Simulation summary

AM05 predicts that Ag3Sb (P-6m2) (+2% biaxial strain in the (0001) plane, other dimensions held) has an energy relative to the unstrained cell of 8.493 meV/atom and a mean in-plane stress, positive in tension of 3.390 GPa.

PET-MAD-S 1.6 (machine-learned potential) gives α-Zr (biaxially strained by -3.6% in the (0001) plane, cell otherwise fixed) an energy relative to the unstrained cell of 39.13 meV/atom and a mean in-plane stress, positive in tension of -7.731 GPa.

CHGNet 0.3.0 (machine-learned potential) predicts that Ba2ScNbO6 (Pmm2) (-1.2% biaxial strain in the (010) plane) has an energy relative to the unstrained cell of 3.384 meV/atom and a mean in-plane stress, positive in tension of -3.185 GPa.

GFN1-xTB (tight binding) gives Bi5Sb3Se12 (Pm) (+5.4% shear strain between [100] and [010]) an energy relative to the unstrained cell of 8.434 meV/atom and a shear stress of 2.058 GPa.

DFT (PBEsol) gives Mg5ZnO6 (#65) (biaxially strained by +1% in the (001) plane, cell otherwise fixed) an energy relative to the unstrained cell of 1.978 meV/atom and a mean in-plane stress, positive in tension of 3.681 GPa.

PET-OMAD-S+D3(BJ) (machine-learned potential) predicts that Cs2PbSnCl6 (#83) (-3% uniaxial strain parallel to [110]) has an energy relative to the unstrained cell of 3.403 meV/atom and a uniaxial stress, positive in tension of -1.105 GPa.

DFT (PBE) predicts that Mn4N (#221) ((111)-plane biaxial strain: -1.2%) (remark: doubtful: it includes the strain energy of another functional's geometry) has an energy relative to the unstrained cell of 16.35 meV/atom.

PET-OMat-S (machine-learned potential) predicts that FeCoPtNi5 (#123) (+2.4% uniaxial strain parallel to [110]) has an energy relative to the unstrained cell of 4.595 meV/atom and a uniaxial stress, positive in tension of 5.034 GPa.